Computed values

crystal & case & method & remark & net GPC (Ir, 100 °C) [atoms/nm²] & net GPC (Ir, 200 °C) [atoms/nm²] & net GPC (Ir, 300 °C) [atoms/nm²] & net GPC (Ir, 400 °C) [atoms/nm²] \\
\hline
IrCp(cod)/H$_2$ thermal ALD process for Ir on Ir(211) & doses: 10 Pa for 2 s then 100 Pa for 10 s, with 5 s purges, cod: 1,5-cyclooctadiene & a mean-field microkinetic model on RPBE//rev-vdW-DF2 (worse than guessing on published processes) & this model missed its lab check; every site acts as a step edge in the model; the model has no sink for the precursor's carbon, so any that stays limits growth; no growth of Ir; that may be false, as this functional puts deposition too far uphill & 0.00 & 0.00 & 0.037 & 0.061 \\